First-principles data

Q: What does r2SCAN + dilute-defect thermodynamics give for Mo5Si3 (space group I4/mcm) (Mo excess of 0.2 at.%) (remark: this method missed its lab check on diffusion in compounds)?
A: The apparent activation energy for diffusion parallel to c by the Mo vacancy mechanism at 300 °C, formation and migration energies combined is 3.66 eV, the apparent activation energy for diffusion parallel to c by the Si vacancy mechanism at 300 °C, formation and migration energies combined is 1.80 eV, the total effective activation energy Q_c for diffusion parallel to the c axis by the Mo antisite/vacancy defect pair at 300 °C, sum of formation and migration terms is 4.47 eV, the total effective activation energy Q_c for diffusion parallel to the c axis by the Si antisite/vacancy defect pair at 300 °C, sum of formation and migration terms is 7.12 eV, the effective activation energy of Mo interstitial diffusion along the c axis at 300 °C (formation + migration) is 6.65 eV and the effective activation energy of Si interstitial diffusion along the c axis at 300 °C (formation + migration) is 5.88 eV.

Q: What does DD-PBE0 on HSE06 geometries give for Ti on In's site next to interstitial O in bixbyite In2O3 (space group Ia-3) (charge 0, spin 1/2, on the In site with 6 O at a mean 2.19 Å, about C1 symmetry, nucleus: O with 1 Ti at 2.10 Å, 3 In at 2.12 to 2.23 Å and 1 O at 2.40 Å, 2.4 Å from the atom with the most spin) (remark: this charge is never the stable one)?
A: The ¹⁷O hyperfine coupling (A_xx + A_yy + A_zz)/3 is -10.3 MHz, the b(¹⁷O) in A∥ = a + 2b is -5.62 MHz and the spin-up minus spin-down electron count in the atom's Voronoi cell is 0.031 electrons.

Task: estimate the PBEsol ΔSCF on r2SCAN+rVV10 geometries result for a C atom (bonded to H and 2 C, and to Rh of the surface; C-C 1.44 to 1.46 Å, C-surface Rh 2.20 Å) of intact adsorbed Ru(EtCp)2 on bare (111)-oriented rhodium surface (surface coverage 1.01 nm⁻²) (remark: not checked against measurements; partly dissociated, with a bond stretched by over 18%).
Answer: C 1s chemical shift ΔE_b against C with H, 2 C and Ru neighbours (the heavy ones at 1.43, 1.43 and 2.18 Å) in Ru(EtCp)2 vapour, corrected by adding the work function of the adsorbate-free substrate -0.58 eV

Q: What does optB88-vdW//rev-vdW-DF2 give for Ti(HBr)NBr2 adsorbed on the N/Ti-terminated TiN(100) surface (remark: the same calculation in rev-vdW-DF2 missed its lab check; a bond is so stretched that an adsorbate may be little more than its pieces; some starts fell apart, so it may be short-lived)?
A: The E_f (vs. Ti(s), HBr(g), NH3(g), H2(g)) is -5.62 eV.

Q: What does r2SCAN + Landauer transport give for the Co-containing symmetric tilt CSL boundary Σ13 (320)[001] in fcc-Cu (taking the place of copper atoms, 1.45 solute atoms per square nanometre) (remark: this method missed its lab check on pure metals' clean boundaries; the solute hardly binds there; the solute's site lies off the boundary plane; the functionals differ widely on the added resistance; what a magnetic solute adds depends strongly on the functional; may not be converged)?
A: The increase in resistance-area product over the clean boundary is 0.016 fΩ m², the specific resistance is 0.134 fΩ m², the average probability of electron reflection is 13.5 % and the area-normalized Landauer conductance is 1.008 ×10¹⁵ S/m².

Task: estimate the ωB97X-D3(BJ) result for gaseous CF3OO⁺ (triplet, in loosely held pieces, cation of: trifluoromethylperoxyl radical).
Answer: Hirshfeld charge on each F atom 0.13 e, q_Hirshfeld(C) 0.51 e, Hirshfeld q_min(O) -0.01 e, max. Hirshfeld charge on one O atom 0.11 e, Hirshfeld spin population ρ_spin of each F 0.01 and Hirshfeld spin on C 0.02

Task: estimate the r2SCAN+rVV10 result for the reaction Si-O + H2O → Si-OH + H-O of one molecule with one Si-O bond in amorphous SiO2 (OH/Si = 1/6, modeled as Si36O75H6) (for one representative 1.62 Å Si–O bond, attacked Si coordinated by 4 O, leaving O by 2 Si, Si–O–Si angle 131°) (remark: this method missed its lab check on reaction energies; the glass is a bond-switching model).
Answer: ΔE_rxn (vs. free molecule + empty glass, negative = favourable) 0.41 eV

Task: estimate the GGA-PBEsol result for ZrNi2Si2 (space group I4/mmm) (remark: not checked against measurements).
Answer: S_F, summed over both spins 32.0 Å⁻², ⟨v_F⟩ 5.35 ×10⁵ m/s and Fermi-level DOS per atom 0.542 states/(eV atom)

Q: What does HSE06 on r2SCAN geometries give for an O atom (bonded to 1 In, 1 Ga and 1 Zn; 2.51 Å from the defect) at interstitial H (charge -1; as a hydroxyl; nearest metals Ga at 2.6 Å, In at 2.7 Å, In at 2.7 Å, In at 2.9 Å and Zn at 3.0 Å) in low-density amorphous structure of InGaZnO4 at 5.24 grams per cubic centimetre (remark: such values missed their lab check; a learned potential made the glass; metals trap two of the electrons, and in HSE06 such forms are almost never as stable as charge +1; includes a lasting rearrangement of the glass)?
A: The ¹⁷O quadrupole coupling C_Q (eQV_zz/h) is 4.52 MHz.

Q: What does HSE06-D3(BJ)//r2SCAN+rVV10 with a ωB97M-V cluster correction give for the etch step H2O2(g) → H2O (near the surface, with no covalent bond to it) + O (on its neighbour Si and the site's own Si), with the surface's Si-Si (the named bond) parted (the first reaction of H2O2 near the Si-Si back bond of (*Si)2SiF2; once the site has reacted with 1 HF) on Si(100)-(2×1), with one H on each dimer atom (1.18 nm² cell) (remark: not checked against measurements)?
A: The E_ads of the reactant prior to reaction (more negative = stronger binding) is -0.30 eV and the reaction energy relative to the separated reactants is -5.73 eV.

Task: estimate the CCSD(T)//ωB97X-D3(BJ) result for the gas-phase ion-pair formation e⁻ + Mg(OH)(OMe) → Mg(OH)⁺ + OCH3⁻ + e⁻ (remark: not checked against measurements).
Answer: 0 K thermochemical threshold energy 10.01 eV

Task: estimate the one-shot HSE06 on r2SCAN+rVV10 orbitals and geometries result for a (001)-oriented freestanding β-Ga2O3 (C2/m) film 6 cation layers thick (Miller indices referred to a 12.2 × 3.0 × 5.8 Å cell, 2×1 surface cell, 4 HF adsorbed per 37 Å² cell on each surface) (remark: not checked against measurements; some molecules are loosely bound and turn easily; sensitive to the arrangement of H).
Answer: ionisation potential shift relative to the clean slab (measured from the bulk valence band maximum, averaged over the two faces) -0.20 eV

Task: estimate the transition-state theory on rev-vdW-DF2//r2SCAN+rVV10 result for the reaction [C2H3O2]* + Hf(NMe2)4 → NMe2* + [C2H3O2]Hf(NMe2)3* (Hf(NMe2)4 = tetrakis(dimethylamido)hafnium) at a full inhibitor layer of acetic acid (bound by AcOH → C2H3O2* + H*; 3.2 per nm²) on bare (001) face of TiSi2 in the C54 structure (Strukturbericht notation) (1.57 nm² slab cell, gas phase at 10 Pa) (remark: not checked against measurements; from a constrained structure, not a true saddle; the product can fall back, so it assumes a further step that takes 1 s; the slab has a lower form; with estimated vibrations).
Answer: log₁₀ of the net reaction rate per surface site (s⁻¹) at 150 °C, side reactions ignored -19.0, log₁₀ of the net reaction rate per surface site (s⁻¹) at 250 °C, side reactions ignored -19.2 and log₁₀ of the net reaction rate per surface site (s⁻¹) at 350 °C, side reactions ignored -19.4

Q: What does HSE give for an O atom (bonded to 2 Si at 1.62 to 1.66 Å with an angle of 142°; 3.3 Å from the defect's centre; 0.9 Å into the amorphous SiO2 from the interface) at a Si dangling bond (backed by three Si, a centre of the Pb family) (charge 0; spin moment 1 μB; 0.8 Å into the Si from the interface) in a stack of (110)Si/SiO2 structure (remark: one small model of the interface)?
A: The q_IAO(O) in the ground state is -0.90 e.

Task: estimate the PBEsol on r2SCAN+rVV10 geometries result for a wurtzite Al0.67Sc0.33N(0001) capacitor with short-circuited Pt(111) electrodes (8 cation planes thick, ordered alloy with zigzag chains of the rarer cation, fcc Pt strained to fit the film, abrupt single-domain model, with 1/3 N removed for each outermost cation at its top interface) (remark: not checked against measurements).
Answer: energy difference between polarization states (up minus down) 0.49 J m-2

Task: estimate the transition-state theory on optB88-vdW//r2SCAN+rVV10 result for the reaction Mo(CO)6 → Mo(CO)5* + CO at a full inhibitor layer of 1,2,4-triazole (bound by triazole + OH* → C2H2N3* + H2O; 2.7 per nm²), less one molecule per cell, on amorphous Al2O3 with 7.2 OH per nm² (1.11 nm² cell, gas at 10 Pa) (remark: not checked against measurements; one patch of a glass that a learned potential made; the slab has a lower form; with estimated vibrations).
Answer: log₁₀ of the net reaction rate per surface site (s⁻¹) at 150 °C, side reactions ignored -6.2, log₁₀ of the net reaction rate per surface site (s⁻¹) at 250 °C, side reactions ignored -5.0 and log₁₀ of the net reaction rate per surface site (s⁻¹) at 350 °C, side reactions ignored -4.3

Q: What does rev-vdW-DF2 give for substitutional Sb at a lattice site 2.3 Å below the stepped Ru(10-15) surface?
A: The Δz of Sb from the topmost clean-surface atoms (positive outward) is -2.29 Å, the off-site displacement of Sb is 0.03 Å, the Sb–Ru NN distance is 2.64 Å, the Sb Bader charge is 0.58 e and the maximum displacement of the host atoms is 0.16 Å.

Task: estimate the r²SCAN result for a 3C-SiC crystal (F-43m) with 1.8×10²¹ gallium atoms per cubic centimeter incorporated on 3.7% of its silicon sites (neutral dopants on a regular lattice, r2SCAN cell of the dopant-free crystal, SOC off) (remark: not checked against measurements).
Answer: penetration of the Fermi level into the valence band of the impurity-free host with as many holes in a uniform negative background 0.179 eV

Task: estimate the r²SCAN result for an O atom (bonded to 4 In; 3.42 Å from the defect) at interstitial H (charge -1; as a hydroxyl; nearest metals In at 2.3 Å, Zn at 2.3 Å, In at 2.4 Å, In at 2.5 Å and In at 2.9 Å) in non-crystalline In-Zn oxide of metal composition In:Zn = 2:1 (remark: such values missed their lab check; a learned potential made the glass; it may ionize in a larger cell; metals trap two of the electrons, and in HSE06 such forms are almost never as stable as charge +1; includes a lasting rearrangement of the glass).
Answer: ¹⁷O quadrupole coupling C_Q (eQV_zz/h) -2.38 MHz and asymmetry η_Q of the quadrupole coupling tensor 0.10

Q: What does PBEsol ΔSCF on HSE06 geometries give for a Si atom (bonded to 1 P at 2.29 Å and 3 Si at 2.34 to 2.40 Å; bonded to the added P; 1.8 Å into the Si from the interface) at a Si dangling bond (backed by three Si) with P in place of the Si (charge 0; 0.5 Å into the Si from the interface) in a stack of HfO2 on Si(001) (remark: atoms' shifts narrowly missed their lab check; one small model of the interface; the frozen core made Si's shifts 12% too large in test molecules)?
A: The Si 2p core-level shift relative to the mean binding energy inside defect-free Si is 0.36 eV, the Si 2p binding energy shift due to initial-state effects, relative to the line averaged over the silicon interior before the defect is introduced is 0.33 eV and the final-state contribution to the Si 2p core-level shift relative to the mean line inside defect-free Si is 0.03 eV.

Task: estimate the PBEsol ΔSCF on r2SCAN+rVV10 geometries result for a Cl atom (bonded to Al; accepting an H bond from O) of intact adsorbed AlCl on α-cristobalite SiO2(101) with 4.9 single silanols per nm² (coverage 0.61 per nm²) (remark: its lab check passed, but had no case like this; at best metastable, as a reacted form is lower).
Answer: binding energy E_b of the chlorine 2p3/2 level with respect to the vacuum level of the surface without adsorbates (calibrated to one measured line) 204.15 eV

Task: estimate the HISS result for a Si dangling bond (backed by two Ge and one O) with Al in place of the Si near the interface of HfO2/SiO2 on Si0.75Ge0.25(001) strained to Si (0.4 Å into the Si0.75Ge0.25 from interface 4, lower (001) face of Si0.75Ge0.25 against SiO2) (remark: one site in one model; shallow levels aren't counted).
Answer: stable charge state q for E_F anywhere in the Si0.75Ge0.25 band gap 0.00 e

Q: What does LAK on r2SCAN geometries give for an In atom (bonded to 5 O and 1 H; to 5 O without the defect; 1.97 Å from the defect) at an O vacancy holding one H (charge +1; as H on metal; the missing O was bonded to 2 In and 1 Ga; nearest metals Ga at 1.9 Å, In at 2.2 Å, In at 2.4 Å, Ga at 3.0 Å and Ga at 3.4 Å) in non-crystalline In-Ga oxide of metal composition In:Ga = 1:2 (remark: such values missed their lab check, which had only other elements; a learned potential made the glass; the sign means little, as η is near 1)?
A: The quadrupole coupling constant C_Q of ¹¹⁵In is 204 MHz.

Q: What does HSE give for Na on Al's site in zinc-blende AlP (space group F-43m)?
A: The charge-state transition level (+/0) referenced to the VBM is 0.22 eV, the charge-state transition level (+/0) under the CBM is 2.06 eV, the charge-state transition level (0/-) referenced to the VBM is 0.92 eV, the charge-state transition level (0/-) under the CBM is 1.37 eV, the charge-state transition level (-/2-) referenced to the VBM is 1.17 eV and the charge-state transition level (-/2-) under the CBM is 1.12 eV.

Task: estimate the r²SCAN result for SiGe (F-43m) at a substitutional Sn doping level of 2.2×10²⁰ cm⁻³ (Si-site dopant fraction x = 0.926%) (ordered alloy at its undoped r2SCAN lattice constants, regularly spaced neutral dopants with local -43m symmetry) (remark: not checked against measurements).
Answer: mean nearest-neighbour distance of tin 2.573 Å, Sn off-center displacement 0.00 Å and avg. NN bond length of the replaced host atom (undoped) 2.402 Å

Q: What does r2SCAN+rVV10 give for orthorhombic (oIII, Pca2_1) Hf0.75Zr0.25O2 with 1.56% of its oxygen sites left vacant without charge compensation (zero pressure, single Hf24Zr8O63 SQS realization, uniform (no nucleation or domain walls) switching through the tetragonal phase) (remark: not checked against measurements)?
A: The ferroelectric switching barrier is 71.7 meV per formula unit, the relative energy of the reversed state (initial state = 0, dopants not redistributed) is 1.0 meV per formula unit and the P_s = ΔP/2 along the c axis is 54.6 μC/cm2.

Q: What does HSE give for the point defect H_i in zinc blende Si0.5Ge0.5 (alloy with ordered site occupancies, in the most stable geometry found along its diffusion pathway) (remark: not checked against measurements)?
A: The lowest eigenvalue of the elastic dipole tensor in charge state +1, with the Fermi level at the VBM (positive for lattice expansion) is 4.3 eV, the intermediate principal component of the defect elastic dipole in charge state +1, Fermi energy at the valence-band maximum, positive for a defect that expands the host is 4.3 eV and the highest principal component of the elastic dipole tensor, P_max (charge state +1, Fermi level at the valence band maximum, positive for expansion of the host) is 8.8 eV.

Task: estimate the r2SCAN+rVV10 result for the reaction O-Mg(C5H5)* + H2O → O-Mg(OH)* + CpH (co-reactant's ligand exchange; following O-H* + MgCp2 → O-Mg(C5H5)* + CpH; the grafted Mg is bonded to one O and two OH of the surface) on hydroxylated MgO(111) at a bridging OH density of 13.1 nm⁻² (slab model with a 0.91 nm² lateral cell).
Answer: length of the newly formed Mg-O bond in the product 1.84 Å

Q: What does DFT-LDA give for rutile TiO2 (pseudomorphic (110) layer, biaxial strain ε_∥ = -2%, Imma) (remark: not checked against measurements)?
A: The strain energy referenced to the fully relaxed, stress-free cell is 50.5 meV per formula unit and the avg. in-plane stress (tensile +, compressive −) is -13.7 GPa.

Q: What does PBEsol on r2SCAN geometries give for Si on W's site at the coherent twin boundary on (112) in W (space group Im-3m) (remark: not checked against measurements)?
A: The E_seg at the site nearest the fault plane, negative for binding is 0.019 eV and the ΔE_seg (most favorable site near the fault, negative = segregation favored) is -0.311 eV.

Task: estimate the ωB97M-V/SMD//B3LYP-D4 with no outer waters result for the [Zn(C2H4NO2)(H2O)4]⁺ cation in water (octahedral, singlet, ligand bound by 1 O on N and 1 carbonyl O, protonated at amide N; ligand, in any protonation state: acetohydroxamate).
Answer: Wiberg bond order from Zn to the ligand's O on N 0.16, Wiberg bond order from Zn to the ligand's carbonyl O 0.13, smallest WBI between Zn and a coordinated water molecule 0.09 and maximum zinc–water bond order (Wiberg) 0.11

Q: What does LC-ωPBE-D3(BJ)/SMD//B3LYP-D4 give for Sc–O bond scission in Sc(OH)F(H2O)-OSc(OH)2(H2O), a molecular model of Sc2O3, via acidic hydrolysis with H3O⁺ in water (3 additional explicit water molecules, 1 M etchant, hydrolysis) (remark: this method missed its lab check; includes the metal's uptake of water; the metal may hold too few waters; forms with a further bridge, which can be much lower, were left out)?
A: The complexation free energy at 25 °C (reactant complex minus separated reactants) is -104.3 kJ mol⁻¹, the activation free energy ΔG‡ for breaking the Sc-O bond at 25 °C (referenced to infinitely separated reactants) is -46.6 kJ mol⁻¹ and the G(product complex) − G(separated reactants) at 25 °C is -59.1 kJ mol⁻¹.